gas-phase reaction Ti(nPr)Cl3 → TiCl3 + nPr by PBE0-D3(BJ) → bond dissociation enthalpy at 298 K 201.1 kJ mol⁻¹, reaction entropy change at 298 K, 1 bar 183 J/(mol K)
CCCO* dissociation into C2* and CO* on Ru(10-15) by r2SCAN+rVV10//rev-vdW-DF2 (remark: the same calculation in rev-vdW-DF2 missed its lab check) → E_TS − E_IS, with the adsorbed reactant as initial state 0.22 eV
amorphous SiO2 with 4.1 OH per nm², tricarbonyl(cycloheptatriene)molybdenum adsorbed on a full inhibitor layer of trimethoxy(propyl)silane (bound by Si(nPr)(OMe)3 + H* → SiC5H13O2* + CH4O; 2.8 per nm²), less one molecule per cell,, 1.45 nm² cell by optB88-vdW//r2SCAN+rVV10 (remark: not checked against measurements; one patch of a glass that a learned potential made; the slab has a lower form) → non-dissociative adsorption energy (negative if bound) -1.23 eV
H interstitial in amorphous InGaZnO4 (cooling rate 3 K/ps), 168-atom sample no. 2, Fermi level at the conduction band minimum, against ½H2 by DFT (r2SCAN) (remark: a learned potential made the glass; not checked against measurements) → minimum formation energy among the sites for charge +1 -1.14 eV, E_form at the most stable site (q = -1, hydride only for q = -1) 1.09 eV, formation energy of a hydroxyl with two nearby trapped electrons at the most stable site in charge state -1 0.67 eV
SnO2 (P42/mnm) doped on the Sn site at an atomic ratio Hf/(Hf + Sn) = 3.12% (8.6×10²⁰ cm⁻³), periodic array of neutral dopants, at the undoped r2SCAN lattice by DFT (r2SCAN) (remark: not checked against measurements) → mean normal strain (ε_xx + ε_yy + ε_zz)/3 on freeing the cell 0.030 %, c-axis lattice strain upon cell relaxation 0.009 %, lattice strain perpendicular to the c axis upon cell relaxation 0.040 %, linear lattice dilation per unit dopant density 0.35 Å^3, computed ΔE_g from dopant-induced strain only -0.010 eV
aqueous oxidation of the Si-H bond of Si(SiH3)3-H (a cluster model of silicon) by H2O2 with NH3, 3 further explicit waters, etchant at 1 mol/L, its parts already together, multistep oxidation by ωB97M-V/SMD//B3LYP-D4 (remark: this method missed its lab check) → electronic energy change on forming the reactant complex from the isolated reactants -18.4 kJ mol⁻¹, electronic energy of TS1 (Si–O bond formation) relative to the isolated reactants -1.1 kJ mol⁻¹, electronic energy of the adduct intermediate relative to the separated reactants -4.9 kJ mol⁻¹, electronic energy of the product complex relative to the isolated reactants -436.5 kJ mol⁻¹
rhodium (Rh) (#225), brittle cleavage parallel to the (100) crystallographic plane, cut between atomic planes 1.90 Å apart by DFT (r2SCAN) → normal traction T_n at rigid opening δ = 1.05 Å 27.6 GPa, normal traction T_n at rigid opening δ = 1.4 Å 19.7 GPa, normal traction T_n at rigid opening δ = 1.9 Å 11.0 GPa, normal traction T_n at rigid opening δ = 2.6 Å 4.16 GPa, normal traction T_n at rigid opening δ = 3.6 Å 0.92 GPa
cadmium sulfide (CdS) (#186), slip by 1/3[-12-10] on the (10-10) plane, between atomic planes 2.40 Å apart by DFT (r2SCAN) → magnitude of the slip vector 4.164 Å
CH2N* -> CH2* + N* on RhSi(011) with the MnP structure, Si-terminated, in the b < a < c setting by RPBE//rev-vdW-DF2 (remark: not checked against measurements) → reaction energy E_rxn, non-interacting separate adsorbates 1.13 eV
solid Mo(C11H19N2)2(NtBu)2 (C11H19N2 has SMILES CC(C)(C)c1cc(C(C)(C)C)[n-]n1), molecular crystal, space group P21/c, 4 formula units per primitive cell by PBE0-D4//rev-vdW-DF2 (remark: the same calculation in rev-vdW-DF2 missed its lab check on differences between like compounds) → ΔE_sub (static, no vibrations) 124.8 kJ mol⁻¹, Δ_subH at 298 K (approximated by static Δ_subE − 2RT) 119.8 kJ mol⁻¹, D4 dispersion contribution to the static sublimation energy 154.6 kJ mol⁻¹
nickel monosilicide (NiSi) (#62), MnP-type structure, axes b < a < c, in tension along [101], other stresses relaxed by DFT (r2SCAN) (remark: this method missed its lab check; not well converged with the k-mesh, so an early peak may not be real; the crystal gives way abruptly) → ideal tensile strength (ITS, first local maximum in true stress) 6.16 GPa
oxygen vacancy near the a-Al2O3/a-In3GaZn2O8 interface, 2.1 Å into the amorphous Al2O3 from interface 2, at a site bonded to 2 Al, Fermi level at the VBM of amorphous In3GaZn2O8, against O2 molecules by hybrid DFT (HSE06) (remark: one site in one model; not converged with the cell's size; a lower structure may be missing; not checked against measurements) → formation energy (q = +2) -0.61 eV
amorphous In-Zn oxide (In:Zn = 1:3), Zn atom (bonded to 4 O; 2.66 Å from the defect) at an O vacancy (charge 0; the missing O was bonded to 2 In and 1 Zn; nearest metals Zn at 1.6 Å, In at 1.9 Å, In at 2.3 Å, Zn at 2.7 Å and Zn at 3.1 Å) by LAK on r2SCAN geometries (remark: such values missed their lab check; a learned potential made the glass; it may ionize in a larger cell) → electric quadrupole interaction constant C_Q(⁶⁷Zn) 19.2 MHz
Cu6/MoS2 monolayer, freestanding, with 1 in 16 top S atoms vacant, lowest form found, unreacted with the surface by DFT (PBEsol) (remark: the same calculation in r2SCAN+rVV10 missed its lab check; each separated part has a vacancy of its own) → per-atom dissociation energy of the supported cluster into isolated adatoms -0.24 eV, energy cost of splitting off one atom as an isolated adatom -0.08 eV, ΔE of fission into supported clusters of size 4 and 2 0.03 eV, ΔE of fission into supported clusters of size 3 and 3 0.13 eV
a single Au adatom on one layer of pseudomorphic Au on W(110) by DFT (PBEsol) (remark: not checked against measurements; the added element's arrangement is assumed) → E_a for hopping along the fast-diffusion direction 0.326 eV, exchange diffusion barrier with a surface atom 0.898 eV
the gas-phase dissociative electron attachment e⁻ + SiHFBr → SiHBr⁻ + F by CCSD(T)//ωB97X-D3(BJ) (remark: not checked against measurements) → 0 K thermochemical limit for the reaction 3.77 eV
4H-silicon carbide (#186), F incorporated on the C sublattice complexed with the C vacancy, 4H polytype, charge +2, spin 1/2, on the quasi-cubic site of C and the quasi-cubic site of C, about C1 symmetry, nucleus: C with 4 Si at 1.87 to 1.89 Å, 1.87 Å from the atom with the most spin by r2SCAN on HSE06 geometries → Voronoi atomic spin population ρ 0.055 electrons
bixbyite In2O3 (Ia-3), C on O's site next to F on O's site, in its lowest form at each charge by DD-r2SCAN (remark: not checked against measurements) → lowest principal value of the force dipole tensor at defect charge q = +1, Fermi level at the top of the valence band (positive when it dilates the crystal) -0.5 eV, middle principal elastic dipole moment at charge +1, Fermi level at VBM (sign convention: positive expands the crystal) 6.0 eV, highest principal component of the elastic dipole tensor, P_max (charge state +1, Fermi level at the valence band maximum, positive for expansion of the host) 18.0 eV
CH2CHC_ad → CHCHC_ad + H_ad on TiSi2(021) (C49 phase, Si termination, axes b > c > a) by rev-vdW-DF2 → transition-state C–H bond length for the bond being broken 1.55 Å, magnitude of the imaginary vibrational wavenumber at the saddle point, slab kept rigid 1035 cm^-1, net Bader charge of the adsorbate at the transition state -2.11 e, zero-point energy correction to the forward activation energy -0.16 eV
a-CaMgSi2O6, reaction Ca-O + H2O → Ca-OH + H-O of one molecule with one Ca-O bond, at one 2.45 Å bond picked for a low transition state and for a low product, with the attacked Ca bonded to 5 O, and the leaving O to 1 Si, 1 Mg and 1 Ca at angles of 98° and 137° to the bond by rev-vdW-DF2 on r2SCAN+rVV10 geometries (remark: barely checked against measurements; a learned potential made the glass; other bonds change too; probably about 0.2 eV too low, to judge by coupled cluster on molecules; the search is unsure in glasses with a metal) → TS energy (relative to the isolated molecule and bare glass) -0.25 eV, barrier height from the molecule's lowest-energy configuration adjacent to the bond 0.23 eV
AlN (P63mc), ordered alloy with Y on 1 of 6 Al sites, wurtzite structure, neutral Al5YN6 cell of symmetry P31m, in shear on (10-10) along [-12-10], other stresses relaxed by HSE06 on r2SCAN geometries (remark: on a coarse k-mesh that may miss the band edges) → energy gap E_g at the strain where the r2SCAN stress is largest (top of the filled states to bottom of the empty states, vanishing if the solute adds free electrons or holes) 4.04 eV
O vacancy holding two H in amorphous In-Ga-Zn oxide (In:Ga:Zn = 2:1:3), mean over sites by HSE06 (relaxed in HSE06) (remark: a learned potential made the glass; not checked against measurements; the RPA puts such levels lower in energy) → transition level (0/+2) below E_c -0.70 eV, (+2/0) charge transition level below the conduction band minimum, after any downhill hop in each charge state -0.68 eV
amorphous HfO2 with 6.7 OH/nm², reaction [CH3S]* + HfCp(NMe2)3 → NMe2* + [CH3S]Hf(C5H5)(NMe2)2 (HfCp(NMe2)3 = (cyclopentadienyl)tris(dimethylamido)hafnium) at a full inhibitor layer of methanethiol (bound by MeSH + OH* → CH3S* + H2O; 3.3 per nm²), less one molecule per cell,, 1.19 nm² cell, gas at 10 Pa by transition-state theory on HSE06-D3(BJ)//r2SCAN+rVV10 (remark: not checked against measurements; one patch of a glass that a learned potential made; with estimated vibrations) → log10 of the site-normalised net rate (s⁻¹) at 150 °C, parallel reactions not considered -5.7, log10 of the site-normalised net rate (s⁻¹) at 250 °C, parallel reactions not considered -4.2, log10 of the site-normalised net rate (s⁻¹) at 350 °C, parallel reactions not considered -4.3
freestanding (111)-oriented film of cubic ZrO2 (P-43m, 5 cation layers thick), in-plane lattice relaxed, with areas as cut, bare, held to its symmetry by PBEsol on r2SCAN+rVV10 geometries (remark: not checked against measurements) → bulk energy difference ΔE, parent phase minus monoclinic (P21/c) phase 100.1 meV per cation
polar orthorhombic (Pca21) Hf0.5Zr0.5O2 with La on 6.25% of the cation sites and compensating vacancies on 1.56% of the O sites, clamped to the polar phase's (111) plane at +1% biaxial strain, in its own lowest orientation, one quasi-random Hf15Zr15La2O63 cell by r2SCAN+rVV10 (remark: not checked against measurements) → shortest pseudocubic lattice parameter 5.088 Å, length of the middle pseudocubic axis 5.127 Å, length of the longest pseudocubic cell edge 5.300 Å
Al7BN8 (#8), In incorporated on the B sublattice, an ordered alloy by hybrid DFT (HSE06) (remark: the carriers may be the host's own; a charge may not be stable) → lowest stable defect charge state -2 e
HZO (HfZrO4) (#7), C incorporated on the O sublattice complexed with the O vacancy, polar orthorhombic phase, Hf and Zr in alternate (001) planes, charge +3, spin 1/2, on the O site with 1 Hf and 2 Zr at a mean 2.11 Å and the O site with 2 Hf and 1 Zr at a mean 2.11 Å, about C1 symmetry, nucleus: Zr with 6 O at 2.04 to 2.28 Å and 1 C at 2.27 Å, 2.27 Å from the atom with the most spin by PBEsol on HSE06 geometries (remark: the isotropic part lacks core polarization) → axial hyperfine parameter b of ⁹¹Zr (defined by A∥ = a + 2b) -7.34 MHz
beta-silicon nitride, Mn incorporated on the Si sublattice, charge -2, 5 unpaired electrons, no free-carrier scattering, 1e20 defects/cm³ by PBEsol (partly with r2SCAN force constants) + T-matrix and Boltzmann transport (remark: the same calculation in r2SCAN missed its lab check on dopants that give free carriers; leaves out scattering by the defect's spin or reorientation; this method makes the pure crystal's conductivity far too high) → avg. phonon-defect scattering rate (ΔM only, f = 2 THz) 0.16 ns⁻¹, avg. phonon-defect scattering rate (ΔM only, f = 3 THz) 1.1 ns⁻¹, avg. phonon-defect scattering rate (ΔM only, f = 4 THz) 3.0 ns⁻¹, avg. phonon-defect scattering rate (ΔM only, f = 6 THz) 30 ns⁻¹, avg. phonon-defect scattering rate (ΔM only, f = 8 THz) 37 ns⁻¹, avg. phonon-defect scattering rate (ΔM only, f = 12 THz) 32 ns⁻¹
defect complex of an oxygen vacancy and an added fluorine atom near the a-Al2O3/a-InGaZnO4 heterointerface, 2.0 Å into the amorphous Al2O3 from interface 1 by DFT (r2SCAN) (remark: one site in one model; a lower structure may be missing; not checked against measurements) → F binding energy relative to interstitial F 4.2 Å into a-Al2O3, positive if bound, E_F at the VBM of a-InGaZnO4 2.21 eV, binding energy (positive if bound) relative to interstitial F 4.2 Å into the amorphous Al2O3, Fermi level at mid-gap of amorphous InGaZnO4 2.21 eV, E_b (positive if bound) vs. interstitial F 4.2 Å into amorphous Al2O3, E_F at the conduction band minimum of amorphous InGaZnO4 2.21 eV
amorphous In-Ga-Zn-O (In:Ga:Zn = 1:4:1), Ga atom (neighbours O at 1.84, 1.85, 1.86 and 1.90 Å; nearest metal Ga at 3.13 Å; 3.4 Å from the defect) at interstitial H (charge 0; as a hydroxyl; nearest metals Ga at 2.1 Å, Ga at 2.4 Å, Zn at 2.4 Å, Ga at 2.6 Å and Ga at 3.3 Å) by DFT (r2SCAN) (remark: not checked against measurements; a learned potential made the glass; it may ionize in a larger cell; this method's Ga and In couplings were 30 to 70% too small in two measured radicals; the isotropic part lacks core polarization; this form is never the stable one in HSE06) → ⁶⁹Ga Fermi-contact hyperfine constant 43.0 MHz, principal value of A(⁶⁹Ga) with the smallest magnitude 42.2 MHz, intermediate-magnitude principal component of the gallium-69 hyperfine interaction 42.8 MHz, principal value of A(⁶⁹Ga) with the largest magnitude 44.1 MHz
clean (111) facet of Cu, bis(cyclopentadienyl)ruthenium adsorbed on a full inhibitor layer of butanethiol (bound by BuSH → C4H9S* + ½ H2; 6.1 per nm²), 1.48 nm² cell by transition-state theory on optB88-vdW//r2SCAN+rVV10 (remark: not checked against measurements; with estimated vibrations) → log10 of the rate coefficient for molecular desorption in s⁻¹ at 150 °C 11.4, log10 of the rate coefficient for molecular desorption in s⁻¹ at 250 °C 12.3, log10 of the rate coefficient for molecular desorption in s⁻¹ at 350 °C 13.0
single gas-phase pair of neutral Rb and Tc atoms, lowest electronic state found by scalar-relativistic r2SCAN → highest occupied orbital eigenvalue ε_H at 2.4 Å -3.09 eV, highest occupied orbital eigenvalue ε_H at 2.6 Å -3.07 eV, highest occupied orbital eigenvalue ε_H at 2.8 Å -2.87 eV